First-principles data

With PBEsol on HSE06 bands+SOC, we obtain for InB$_3$N$_4$ (P$\bar{4}$3m, No. 215) an electron mobility at 300 K (mean over directions) of 85.35 cm²/(V s), an electron mobility at 300 K (in the strained plane, on average) of 85.35 cm²/(V s) and an electron mobility at 300 K (normal to the strained plane) of 85.35 cm²/(V s). Calculations on GaSrGeH (P3m1, No. 156) (+1% equibiaxial strain in (0001)) with PBEsol on HSE06 bands+SOC yield an electron mobility at 300 K (mean over directions) of 208.9 cm²/(V s), an electron mobility at 300 K (in the strained plane, on average) of 285.2 cm²/(V s), an electron mobility at 300 K (normal to the strained plane) of 56.44 cm²/(V s), a hole mobility at 300 K (mean over directions) of 378.2 cm²/(V s), a hole mobility at 300 K (in the strained plane, on average) of 430.5 cm²/(V s) and a hole mobility at 300 K (normal to the strained plane) of 273.4 cm²/(V s). Calculations on InNaO$_2$ (R$\bar{3}$m, No. 166) (uniaxial strain ∥ [0001]: -2.25%) with PBEsol on HSE06 bands+SOC yield an electron mobility at 300 K (mean over directions) of 211.5 cm²/(V s), an electron mobility at 300 K (along the stress) of 169.3 cm²/(V s) and an electron mobility at 300 K (across the stress, on average) of 232.6 cm²/(V s). In experiments on AlAs (F-43m), the electron mobility is 180 cm²/(V s) (cubic, 300 K) and the hole mobility is 105 cm²/(V s) (300 K). With PBEsol on HSE06 bands+SOC, we obtain for zinc-blende AlAs (F-43m) an electron mobility at 300 K (mean over directions) of 462.3 cm²/(V s) and a hole mobility at 300 K (mean over directions) of 189.8 cm²/(V s). Measurements on MgO (Fm-3m) at ambient pressure find an electron mobility of 10 cm²/(V s). With PBEsol on HSE06 bands+SOC, we obtain for periclase (MgO) (external pressure of 9 GPa) an electron mobility at 300 K (mean over directions) of 334.5 cm²/(V s). With PBEsol on HSE06 bands+SOC, we obtain for T2-Al$_2$MgC$_2$ an electron mobility at 300 K (mean over directions) of 222.2 cm²/(V s), an electron mobility at 300 K (in the basal plane) of 230.3 cm²/(V s), an electron mobility at 300 K (along c) of 205.9 cm²/(V s), an electron mobility at 300 K (along the stress) of 230.3 cm²/(V s), an electron mobility at 300 K (across the stress, on average) of 218.1 cm²/(V s) and a hole mobility at 300 K (mean over directions) of 55.19 cm²/(V s). With PBEsol on HSE06 bands+SOC, we obtain for AlCaSiH (P3m1, No. 156) (-2% equibiaxial strain in (0001)) (remark: doubtful) an electron mobility at 300 K (mean over directions) of 158.9 cm²/(V s), an electron mobility at 300 K (in the strained plane, on average) of 212.7 cm²/(V s) and an electron mobility at 300 K (normal to the strained plane) of 51.48 cm²/(V s). With PBEsol on HSE06 bands+SOC, we obtain for O3-RhNaO$_2$ (R$\bar{3}$m, No. 166) (+3% equibiaxial strain in (11$\bar{2}$0)) an electron mobility at 300 K (mean over directions) of 39.14 cm²/(V s), an electron mobility at 300 K (in the strained plane, on average) of 42.13 cm²/(V s) and an electron mobility at 300 K (normal to the strained plane) of 33.15 cm²/(V s).